Simulation summary

transition-state theory on r2SCAN+rVV10 (no better than guessing on published processes) predicts that the initial uptake of RuO4 with no inhibitor on clean Ru(0001) versus OH/H₂O-terminated GaN(0001) (3:1 ratio, all topmost Ga atoms capped) (p_precursor = 10 Pa) (remark: this method missed its lab check on sticking probabilities; first steps on ideal surfaces, not a film's selectivity; the limits are for a further step that takes 1 s or no time; the slab has a lower form; this approach missed its lab check on selectivity; uptake on GaN is rough; uptake on Ru(0001) may be too high) has a lower bound on log10(r_uptake on Ru(0001) / r_uptake on GaN) at 150 °C of 11.2, a lower bound on log10(r_uptake on Ru(0001) / r_uptake on GaN) at 250 °C of 10.0, a lower bound on log10(r_uptake on Ru(0001) / r_uptake on GaN) at 350 °C of 9.1, an upper limit of log10(R_Ru(0001)/R_GaN) for uptake at 150 °C of 21.4, an upper limit of log10(R_Ru(0001)/R_GaN) for uptake at 250 °C of 20.6 and an upper limit of log10(R_Ru(0001)/R_GaN) for uptake at 350 °C of 20.0.